crystal, system, method, EA [eV]
BiSbS₃, 2D slab, DFT (PBE), 5.05